formula	space group	case	theory	N(E) within ~0.4 eV of E$_{F}$ [states/eV per atom]
NbSi$_{2}$C$_{3}$	No. 156	neutral carbon-on-silicon antisite defect (C$_{Si}$) (site 1 of 2), supercell of 24 atoms	DFT (PBE)	0.280